DFT results

Q: What does DFT (LDA) give for a (001) slab of NpN (Fm-3m) (14.4 Å film)?
A: The density of states within about 0.2 eV of the Fermi level is 2.413 states/eV per atom and the spin polarisation near the Fermi level is 78.12 %.

Q: What does DFT-PBEsol give for a (100) slab of RhIr2Te6 (C2/m) (10.0 Å film)?
A: The calculated band gap is 0.00 eV.

Task: estimate the PET-MAD-S 1.6 (machine-learned potential) result for a (100) slab of Nb2S (P4/nmm) (6.7 Å film).
Answer: surface energy 2.07 J/m²

Task: estimate the DFT-r2SCAN result for Sc2CoRh3Sn2 (Fmmm).
Answer: transverse speed of sound in a polycrystal 2.640 km/s and elastic Debye temperature 349.0 K

Task: estimate the DFT-PBEsol result for Ta2Co3Sn (P6_3/mmc) (remark: without LO-TO splitting).
Answer: highest zone-center phonon frequency 376 cm⁻¹

Q: What does DFT-r2SCAN give for a (010) slab of Ga (Cmcm) (16.0 Å film)?
A: The mean distance to the nearest neighbour is 2.717 Å, the distance between the film's outermost nuclei is 14.13 Å and the shortest distance between two atoms is 2.693 Å.

Q: What does DFT-r2SCAN give for Mg3AgIn12 (P4/mmm)?
A: The lattice constant a is 4.579 Å and the lattice constant c is 18.30 Å.

Task: estimate the DFT-r2SCAN result for Zn2Ga2Al3 (C2/m).
Answer: formation energy 0.07 eV per atom

Task: estimate the DFT-r2SCAN result for Na2H4InO4Cl (P4/nmm).
Answer: formation energy -1.47 eV per atom

Task: estimate the DFT-PBEsol result for a neutral vacancy on the P sublattice in Ga4N3P (I-42m) (32-atom cell).
Answer: calculated widest gap near the Fermi level 1.063 eV and calculated gap between filled and empty levels 0.000 eV

Q: What does MGGAC give for Ba3SrPd4Te4 (C2) (remark: doubtful)?
A: The mean electron effective mass is 1.16 electron masses.

Task: estimate the DFT-HSE06 result for La4PdPSe2 (P2/m).
Answer: density of states within about 0.4 eV of the Fermi level 0.493 states/eV per atom, shear modulus (Hill average) 31.92 GPa, Young's modulus (Hill average) 83.03 GPa, highest zone-centre vibration of the computed cell 260.5 cm⁻¹, Poisson's ratio (Hill average) 0.301 and longitudinal speed of sound in a polycrystal 4.222 km/s

Task: estimate the DFT-PBEsol result for substitutional Cl on the O site (site 6 of 6) in Pb3Ti2SnO9 (Pmm2) (1 in 18).
Answer: calculated widest gap near the Fermi level 1.179 eV and calculated gap between filled and empty levels 0.000 eV

Q: What does DFT-HSE06 give for a (010) slab of HfTiNi2 (P2_1/m) (5.9 Å film)?
A: The work function is 3.95 eV.

Q: What does DFT-HSE06 give for Rh2Co3Ni (C2/m)?
A: The net magnetic moment is 1.54 μB per atom.

Task: estimate the HSE12s result for neutral Al on the Co site (next to 7 Al and 1 Ti) in TiCo6Al5 (Cmmm) (36-atom cell) (remark: doubtful: the cells may be in different spin or electronic states, so their differences needn't come from the stated change).
Answer: density of states within about 0.4 eV of the Fermi level 0.353 states/eV per atom

Q: What does DFT-r2SCAN give for substitutional Bi on the Zr site (8-fold site) in Mn5Si3-type Zr5Si3 (P6_3/mcm) (10% Bi)?
A: The lattice constant a is 8.076 Å, the lattice constant c is 5.596 Å, the mean distance from the doped site to its 8 nearest neighbours is 2.930 Å and the change in volume per atom is 2.481 %.

Task: estimate the DFT-r2SCAN result for a (10-10) slab of CaPtSn (P-62m) (6.4 Å film).
Answer: surface energy 0.96 J/m²

Task: estimate the DFT-r2SCAN result for a (0001) slab of Ti4Al3 (P6_3/m) (11.2 Å film).
Answer: density of states within about 0.2 eV of the Fermi level 0.912 states/eV per atom

Q: What does DFT-r2SCAN give for the (110) surface of WRu2Zn (P4/mmm) (8.6 Å film)?
A: The density of states within about 0.2 eV of the Fermi level is 0.589 states/eV per atom.

Task: estimate the DFT-HSE06 result for Y2PdAs2 (P6_3mc).
Answer: calculated band gap 0.00 eV

Q: What does DFT-HSE06 give for a (11-20) slab of Pd2NiGe4 (R-3m) (3.9 Å film)?
A: The work function is 4.79 eV.

Q: What does HLE17 give for KIrTeSe (C2/m)?
A: The hole mass (harmonic mean over directions) is 1.262 m_e.

Q: What does r2SCAN+D3(BJ)-ATM give for In substituting for Pd in Ba4PdAg3 (Pmm2) (1 in 4)?
A: The substitution energy is 0.24 eV.